Computed values

r²SCAN gives NbNi2Al8 (space group Immm) a largest Ni–ligand distance in the first coordination shell of 2.713 Å.
HSE gives AgInSe$_2$ (space group R3m, No. 160) (50% unlike-species pairs, Pm ordering) a N(E) within ~0.4 eV of E$_F$ of 0.083 states/eV per atom.
GGA-PBEsol gives Mn$_2$AlSi (space group I4/mmm, No. 139) (FM ordering) a computed E$_{gap}$ of 0.0 eV.
HSE gives CaHfCl6 (space group R-3) a computed E$_{gap}$ of 5.5 eV.
EAM (force field) gives FeCo$_2$Pt$_5$ (space group Cm, No. 8) an average volume per atom of 13 Å3/atom.
PBEsol+DMFT predicts that MgCdCoAs$_2$O$_8$ (space group P1, No. 1) (under biaxial strain of +0.8% in the (001) plane) has a largest screened d-shell local moment in the paramagnetic phase of 2.890 μ_B and a largest unscreened (instantaneous) d-shell local moment of 2.912 μ_B.
GGA-PBEsol predicts that Zr$_2$C$_3$ (space group Cmcm, No. 63) has an average volume per atom of 11 Å3/atom.
PET-MAD-S 1.6 (machine-learned potential) gives In$_4$GaP$_4$Sb (space group R3m, No. 160) a G$_{Hill}$ of 28.85 GPa, a polycrystalline Young's modulus (Hill) of 74.74 GPa, an elastic stiffness constant C$_{11}$ of 101.4 GPa, an elastic stiffness constant C$_{12}$ of 40.69 GPa, an elastic stiffness constant C$_{13}$ of 35.77 GPa and an elastic stiffness constant C$_{33}$ of 121.7 GPa.